r²SCAN+rVV10 gives a surface N atom (bonded to 5 Ti, and to Mo of the adsorbate; level with the adsorbate-free surface's top heavy atom) beside the adsorbed product of the step MoF6 → MoF5* + F* on clean TiN(100) surface (adsorbed at an areal density of 0.86/nm²) (remark: the program warned about the relaxation's electronic state; may be in another magnetic state; the product may have lower forms) a shortest N–Ti bond length of 2.02 Å, a largest bond length d(N–Ti) of 2.18 Å and a bond length between surface N and adsorbate Mo of 2.11 Å.